Calculated properties

- (101) surface of α-cristobalite SiO₂ with 4.9 Q³ silanols/nm², band of the O-H stretch of hydrogen-bonded OH bonded to Si (the 2nd highest in wavenumber of 3 such; one mode per cell) at the reacting site after the step O-SiMe3* + Sn(NMe2)4 → O-Sn(NMe2)3* + SiMe3(NMe2) (earlier: SiMe3(NMe2) binds at O-H and loses NMe2 as HNMe2), 1.6 nm² cell: rev-vdW-DF2 (remark: such values missed their lab check in r2SCAN+rVV10; the product may have lower forms) harmonic wavenumber 3078 cm-1